Within DFT (PBE), cubic Th3Pa [No. 221] is found to have a density of 12.80 g/cm³, an energy above competing phases of 69 meV/atom, a cohesive energy of 6.38 eV/atom and a states at Fermi level of 1.64 per eV per atom.
Within HSE06+D3, cubic lithium chloride [No. 225] is found to have a theoretical band gap of 8.20 eV. Experimentally, it has a band gap of 9.5 eV (NaCl structure, approximate value).
monoclinic Hg3Te2IBr [No. 12] was studied in HSE06 hybrid DFT, where its theoretical least direct gap equals 2.15 eV.
orthorhombic ErAsSe [No. 62] was studied in r2SCAN meta-GGA, where its density equals 8.19 g/cm³, its energy above competing phases equals -26 meV/atom and its states at Fermi level equals 0.01 per eV per atom.
Within DFT (PBEsol), orthorhombic MgPtP [No. 62] is found to have a volume of 15.7 Å³ per atom.
Within r2SCAN meta-GGA, LaGaSb2 [C2221] is found to have a volume of 28.0 Å³ per atom.
orthorhombic KDP was studied in r2SCAN meta-GGA, where its magnetic moment equals 0.00 μB per atom.
Within r²SCAN+rVV10, K2NiF4-type barium orthostannate is found to have a magnetic moment of 0.00 μB per atom.
germanium in GaN was studied in VASP (PBE+U), where its level above the valence edge equals 1.640 eV, its log10 of the hole capture coefficient equals -13.5 cm³/s and its radiative electron capture coefficient equals 0.164 10⁻¹³ cm³/s.
Within r²SCAN+rVV10, tetragonal Ca2MgH2O2 [No. 139] is found to have a density of 2.58 g/cm³, an energy above competing phases of 195 meV/atom and a cohesive energy of 4.28 eV/atom.
Within r2SCAN meta-GGA, the (0 1 0) surface of orthorhombic LaScAu [No. 62] is found to have a work function of 3.13 eV.
Within Quantum ESPRESSO (PBE, equivalent core), the sulfur-bridged dimer F-Si(O)-S-Si-OH strained by +1.5% is found to have a Si 2p shift of the right atom of 1.31 eV.
Ga2TeS2 [I41md] was studied in HSE06 hybrid DFT, where its theoretical band gap equals 3.01 eV.
Within r2SCAN meta-GGA, cubic PdGa2 [No. 225] is found to have an energy above competing phases of 20 meV/atom and a states at Fermi level of 0.35 per eV per atom.
Si: silicon with 1 Ga added and 3 Si removed, structure f39f40 was studied in our DFT code (PBEsol), where its energy from the start equals -0.47 eV.
Within r2SCAN meta-GGA, rhombohedral In2Ge3Te3O18 [No. 155] is found to have a density of 6.01 g/cm³, an energy above competing phases of 39 meV/atom and a cohesive energy of 4.28 eV/atom.